Computed values

| crystal | symmetry | case | theory | remark | result |
|---|---|---|---|---|---|
| orthorhombic caesium nitrate | Pmmn | biaxial ε_∥ = +1%, (100) plane | GGA-PBEsol | without LO-TO splitting | highest optical phonon frequency at Γ 1389 cm-1 |
| orthorhombic MgCu2SiS2Se2 | Fmm2 | - | HSE | - | bulk modulus B 67 GPa |
| rhombohedral manganic fluoride | R-3c | in the unit cell of CoF3 | PBEsol+DMFT | - | largest long-lived d-shell local moment in the paramagnetic state 3.895 μB; largest instantaneous d-shell magnetic moment 3.944 μB |
| tetragonal HfTiMnIr | P4mm | - | GGA-PBEsol | without LO-TO splitting | highest optical phonon frequency at Γ 332 cm-1 |
| monoclinic strontium monogermanide | P21/m | - | DFT-LDA | - | calculated band gap E_g 0.00 eV |
| Pt2Cu3 | C2/m | - | MACE-MPA-0 (machine-learned potential) | - | softest optical mode frequency at q = 0 (negative if unstable) 90.71 cm-1 |
| tetragonal Sc2HfAu | P4/mmm | - | r²SCAN | - | DOS within ~0.2 eV of E_F 1.065 states/eV per atom; avg. Fermi velocity v_F 2.734 10⁵ m/s |
| orthorhombic HfWNb2C4 | Pmmm | - | optPBE-vdW | - | average volume per atom 11.4 Å³ per atom |
| monoclinic BeCdHgZnS4 | Pm | - | GW (G0W0 from r²SCAN) | - | calculated band gap E_g 2.50 eV |
| monoclinic Rb2CaThO4 | P2/m | biaxial ε_∥ = +2.4%, (010) plane | PET-OMat-S (machine-learned potential) | - | strain energy 8.241 meV per atom; average in-plane stress (tensile positive) 2.803 GPa |
| orthorhombic ZrSi4C2Ge3 | Imm2 | - | r²SCAN | - | average volume per atom 16.9 Å³ per atom |
| orthorhombic NbCrCo | Imma | under 12 GPa pressure | BEEF-vdW | - | average volume per atom 12.7 Å³ per atom |